First-principles data

Ru(Me-amd)2(CO)2 adsorbed on Ru(10-15) precovered with 11.8 H per nm², 1.69 nm² cell, Me-amd: N,N'-dimethylacetamidinate by r²SCAN+rVV10//rev-vdW-DF2 (remark: the same calculation in rev-vdW-DF2 missed its lab check on clean surfaces; an adsorbed state may be short-lived) => adsorption energy (negative if bound) -5.07 eV, change in adsorption energy from the clean surface (positive if weaker) 1.37 eV
MoO2I2 adsorbed on Mo(321) precovered with 10.8 O per nm², 1.11 nm² cell by RPBE//rev-vdW-DF2 (remark: the same calculation in rev-vdW-DF2 missed its lab check on clean surfaces; the layer rearranges into a higher form than its reference, and a lower one may exist; it may split as it lands) => adsorption energy (negative if bound) -1.06 eV, change in adsorption energy from the clean surface (positive if weaker) 3.75 eV